Computed values

* NbTiC [P3m1]: PBEsol volume 13.3 Å³/atom